## Hf1 O4 Si1 (I4<sub>1</sub>/amd, tetragonal), B<sub>Si</sub>-Y<sub>Hf</sub>, charge 0, Cs symmetry
HSE06 at r2SCAN's lattice results
mean separation of the defect's boron atom from 2 neighbouring oxygen atoms: 1.378 Å